{"formula": "monoclinic Al2B6P2Sb5As", "sg": "Cm", "xc": "DFT (r2SCAN)", "calculated band gap [eV]": 0.00}
{"formula": "trigonal Ta3SnSe6Te2", "sg": "P3m1", "case": "at 4.5 GPa", "xc": "vdW-DF-cx", "calculated band gap [eV]": 0.00}
{"formula": "rhombohedral Co2Pt3Cu2 intermetallic", "sg": "R3m", "xc": "DFT (PBEsol)", "remark": "doubtful", "calculated band gap [eV]": 0.00}
{"formula": "PdNiIn2Bi", "sg": "P3m1", "case": "+0.75% biaxial strain in the (10-10) plane", "xc": "vdW-DF3-opt1", "calculated band gap [eV]": 0.00}